Calculated properties

With DFT-r2SCAN, we obtain for a (100)-oriented surface of CoSi in P2$_{1}$3, No. 198 (B20 structure, 17.5 Å slab, relaxed in the 1×1 cell, cut between atomic planes 1.28 Å apart, with Co and Si outermost on both sides) (remark: r2SCAN probably overstates the clean faces' magnetism) an electron work function of 4.5 eV. In the lab, CoSi (P213) shows a work function of 4.87 eV (polycrystal).
Calculations on (0001) cleavage through a layer of interstitial H in Ru in P6$_{3}$/mmc, No. 194 (H coverage 5.26 atoms nm⁻² or 1 per 3 primitive 1×1 cells, no net cell charge, cleavage through a 2.13 Å interlayer gap, H on the relaxed free surface after separation) with DFT-r2SCAN yield an electron work function (of the face with H) of 5.1 eV.
With RPBE on rescaled PBEsol geometries, we obtain for the (7 5 -1) facet of Rh in Fm-3m, No. 225 (vicinal to (110), no surface reconstruction) (remark: not checked against measurements) an electron work function of 4.4 eV.
Calculations on a (243)-oriented surface of TiN in Fm-3m, No. 225 (stepped surface vicinal to Ti-ended (111), unreconstructed, PBEsol ground-state edge termination at mid-range μ, 3-fold coordinated Ti as least-coordinated atom, 1 more N atom per period than bulk and terraces) with RPBE on rescaled PBEsol geometries (remark: not checked against measurements) yield an electron work function of 3.8 eV. In the lab, TiN (Fm-3m) shows a work function of 3.74 eV (approximate value).